First-principles data

compound & symmetry & method & remark & energy of mixing from Fe2Co and Fe2Mn in the P-3m1 structure [meV/atom] \\
\hline
Co$_2$MnFe$_6$ & R$\bar{3}$, rhombohedral & vdW-DF2 & doubtful: it includes the strain energy of another functional's geometry & 4.538 \\